DFT results

compound & symmetry & case & theory & result \\
\hline
Ru5Rh7 & Cmmm, #65 & - & RPBE & RPBE E_ad(CO) -1.71 eV; RPBE E_ad(COOH) -1.15 eV \\
Zr3BSe3 & P21/m, #11 & - & r²SCAN & D_calc 5.95 g/cm³; energy relative to competing phases 65 meV atom⁻¹; cohesive energy per atom 5.80 eV per atom; DOS at E_F 0.25 per eV per atom \\
AuAsSe & Pnma, #62 & - & r2SCAN+rVV10 & ΔE_f 0.06 eV per atom \\
rutile tin dioxide & P42/mnm, #136 & In_Sn defect & r2SCAN, against HSE06's band edges & acceptor energy level E_A measured from the top of the valence band 0.85 eV; deepest defect transition level, from the nearer of the VBM and CBM 0.85 eV; defect PL peak position 0.97 eV; defect capture barrier E_b (classical) 0.23 eV \\